DFT results

[r2SCAN] La2AuGe (P21/m): ρλ along the worst axis = 47.2 ×10⁻¹⁶ Ω m², charge-current spin polarization P_j = 8 %
[r2SCAN] Ru2VTi (P4/mmm): ρλ along the worst axis = 9.39 ×10⁻¹⁶ Ω m², charge-current spin polarization P_j = 17 %
[r2SCAN] Zn4Au5Mn (P4/mmm): ρλ along the worst axis = 12.8 ×10⁻¹⁶ Ω m², charge-current spin polarization P_j = 18 %
[r2SCAN] Pd5TaP (P4/mmm): ρλ along the worst axis = 22.4 ×10⁻¹⁶ Ω m²
[r2SCAN] Sn3PtNb12 (Pmmm): ρλ along the worst axis = 28.6 ×10⁻¹⁶ Ω m²
[r2SCAN] InZrCu2 (P6_3/mmc): ρλ along the worst axis = 23.4 ×10⁻¹⁶ Ω m²
[r2SCAN] In4SrBa8N (I4/m): ρλ along the worst axis = 71.7 ×10⁻¹⁶ Ω m²
[r2SCAN] PtRh2Mg3 (P-3m1): ρλ along the worst axis = 12.0 ×10⁻¹⁶ Ω m²
[r2SCAN] AlCu (Pmma): ρλ along the worst axis = 18.3 ×10⁻¹⁶ Ω m²
[r2SCAN] Sc4Zn (I4/mmm): ρλ along the worst axis = 23.0 ×10⁻¹⁶ Ω m², charge-current spin polarization P_j = 15 %
[r2SCAN] Pd2YB (P6_222): ρλ along the worst axis = 78.3 ×10⁻¹⁶ Ω m²
[r2SCAN] SnAg2LaGe (I4mm): ρλ along the worst axis = 24.5 ×10⁻¹⁶ Ω m²